Formula	Space group	Case	Method	Remark	Substitution energy E_sub [eV]
rhombohedral Ti₃AlC	R3̄m, #166	Pb_Ti, substitution level 1/21	r2SCAN meta-GGA	-	5.0
L12 Ni₃Ge	-	Be_Ge, substitution level 1/8	PET-OMat-S (machine-learned potential)	-	0.5
MgCu2O3	Pmmn	As substituting for O (4-fold site), 1 in 24	HSE06 hybrid DFT	-	4.7
cubic WMn₄Al	F4̄3m, #216	Mo_Mn, substitution level 1/16	DFT (PBEsol)	-	0.9
δ-Pd₂Al₃	P3̄m1, #164	Ca_Pd, substitution level 1/18	HSE06 hybrid DFT	-	4.1
tetragonal HfCoGe₂	P4/nmm, #129	Ti_Hf, substitution level 1/8	HSE06 hybrid DFT	-	0.5
orthorhombic ZrTi₂N₄	Cmcm, #63	Ga_Ti, substitution level 1/12	HSE06 hybrid DFT	-	5.4
Na3AlAs2	Ibam	P substituting for As, 1 in 16	PET-OMat-S (machine-learned potential)	-	0.0
trigonal PdNiAgIn₂	P3m1, #156	Au_Pd (next to 6 Ag, 2 In and 3 Ni), substitution level 1/6	BEEF-vdW	doubtful: it includes the strain energy of another functional's geometry	0.2
monoclinic ordered PbS₀.₃₇₅Se₀.₃₇₅Te₀.₂₅	Pm, #6	Sn_Pb (site 1 of 8), substitution level 1/16	TM	doubtful: it includes the strain energy of another functional's geometry	0.4
monoclinic NbAs₂	C2/m, #12	Fe_As (8-fold site), substitution level 1/24	r2SCAN meta-GGA	-	2.6
rhombohedral Sr₄Ag	R3̄m, #166	Au_Ag, substitution level 1/7	r2SCAN meta-GGA	-	-1.4
hexagonal Nb₂Mn₃Rh	P6₃/mmc, #194	Ru_Rh, substitution level 1/6	HSE06 hybrid DFT	-	0.6
PdAl3	Pnma	Sn substituting for Al (9-fold site), 1 in 24	WC	doubtful: it includes the strain energy of another functional's geometry	0.5
hexagonal BaRh₃B₂	P6/mmm, #191	Au_Rh, substitution level 1/18	DFT (PBEsol)	-	1.6
trigonal ordered In₀.₃₇₅Ga₀.₆₂₅Sb	P3m1, #156	Pb_Ga (site 1 of 5), substitution level 1/15	r²SCAN+rVV10	doubtful	0.8
tetragonal CoPdP	P4/nmm, #129	Mn_Co, substitution level 1/8	AM05	doubtful: it includes the strain energy of another functional's geometry	0.4
AgAl	R-3m	Sn substituting for Al (next to 3 Ag and 9 Al), 1 in 16	SevenNet-0 (machine-learned potential)	-	0.5
Sn2S3	-	Cl substituting for S (2-fold site) in a sheet, 1 in 18	MS0	doubtful: it includes the strain energy of another functional's geometry	-0.4
monoclinic Y₇Ga₃N₂	P2/m, #10	Al_Ga (16-fold site), substitution level 1/6	SG4	doubtful: it includes the strain energy of another functional's geometry	0.4
BaHBr2	P2/m	Eu substituting for Ba (10-fold site), 1 in 8	r2SCAN meta-GGA	-	0.8
Mo3Te4	R-3	S substituting for Te (3-fold site), 1 in 16	HSE06 hybrid DFT	doubtful: it includes the strain energy of another functional's geometry	-0.6
tetragonal Ge₅Si₇	P4̄m2, #115	Sn_Si (site 1 of 4), substitution level 1/28	PET-OMat-S (machine-learned potential)	-	0.4
cubic IrAs₃	Im3̄, #204	Ni_Ir, substitution level 1/8	r2SCAN meta-GGA	-	1.7